[HSE06 ΔSCF on r2SCAN+rVV10 geometries] OH-terminated amorphous InGaZnO4 (6.9 OH nm⁻²), surface Ga atom (bonded to 3 O, and to N of the adsorbate; 1.0 Å below the adsorbate-free surface's top heavy atom) beside reacted Zr(NMe2)4 (turned into C8H25N4Zr (with H from the slab, on Ga and O)), adsorbate coverage of 0.86 per nm² (remark: its lab check passed, but had no case like this; one small patch, and a learned potential made the glass; the surface is metastable, as it has a lower form; other products may be lower): ΔEB(Ga 2p3/2) relative to the substrate line = 0.21 eV